We ran MACE-MPA-0 (machine-learned potential) on spinel silicon nitride (+3% biaxial strain parallel to (111), zero out-of-plane strain) and found that its lowest zone-centre optic mode frequency (negative when imaginary) is 281.2 1/cm.

We ran PBEsol on trigonal ordered Mg0.75Hg0.25O (P3m1) and found that its lowest zone-centre optic mode frequency (negative when imaginary) is 14.87 1/cm.

When BaCrNiAs2 (I-4m2) (+3.6% biaxial strain in the (100) plane) is calculated with r2SCAN (remark: doubtful), the lowest zone-centre optic mode frequency (negative when imaginary) is 69.09 1/cm.

We ran MACE-MPA-0 (machine-learned potential) on rhombohedral CsNbO3 (cesium niobate) (R3m) and found that its lowest zone-centre optic mode frequency (negative when imaginary) is 144.4 1/cm.